{"compound": "rock-salt CaO supercell with 1 of its 16 Ca atoms replaced by Be", "system": "relaxed to zero stress, R3m symmetry, referred to the pseudocubic cell with a ≤ b ≤ c", "method": "DFT-PBEsol", "remark": "the same calculation in PBEsol on the r2SCAN+rVV10 structure missed its lab check", "optical dielectric constant along the a axis": 3.79, "ε^∞_bb": 3.79, "optical-frequency dielectric constant for E ∥ c": 3.79}